* a-SiO2 (4.1 OH/nm²) after the reaction O-H* + Ru(tmm)(CO)3 → O-Ru(CO)3(tmm·H)*, reaction Ru(CO)3(tmm·H)* + H2 → RuH(CO)3* + tmm·H2, slab cell with a surface area of 1.45 nm²: HSE06-D3(BJ)//r²SCAN+rVV10 (remark: not checked against measurements; one patch of a glass that a learned potential made; the slab has a lower form) transition-state energy relative to the adsorbed state 1.08 eV, TS energy relative to separated reactants 0.97 eV, energy of the adsorbed products relative to the separated reactants 0.20 eV, ΔE, separated reactants → separated products 0.64 eV, reaction energy between isolated reactants and isolated products, surface annealed 0.21 eV, desorption energy of the gaseous by-product 0.44 eV
* Si(001)-(2×1):H, reaction BCl3(g) + H* → BCl2* + HCl(g) (exchange with a surface group; the two bonds swap partners) at a surface Si atom, lateral cell area of 2.36 nm²: HSE06-D3(BJ)//r²SCAN+rVV10 (remark: not checked against measurements) forward reaction barrier from the adsorbed state 1.45 eV, transition state energy with respect to the isolated reactants 1.10 eV, energy barrier of the reverse surface reaction, from adsorbed products 0.86 eV, E_a,overall incl. desorption (largest energy increase from any state to a later one) 1.45 eV